| Crystal | Space group | System | Method | Remark | Zero-bias tunneling resistance [log₁₀ of Ω cm²] |
|---|---|---|---|---|---|
| monoclinic ZnBe2Te3 | Cc | - | Kwant, on bands from HSE06 with spin-orbit coupling | or more, for an indirect gap, without phonons | 5 |
| Sr2SbH | P4/mmm | donors: 5, acceptors: 5, bias: 0.3, permittivity: 16.5 | Kwant, on bands from HSE06 with spin-orbit coupling | or more, for an indirect gap, without phonons, with a chosen permittivity of 16.5 | 5 |
| HfSnO4 | P2/c | - | Kwant, on bands from HSE06 with spin-orbit coupling | or more | 5 |
| orthorhombic BiSbS3 | Pnma | - | Kwant, on bands from HSE06 with spin-orbit coupling | for an indirect gap, without phonons | 4.3 |
| rhombohedral AlSiP | R3m | - | Kwant, on bands from HSE06 with spin-orbit coupling | or more, for an indirect gap, without phonons | 5 |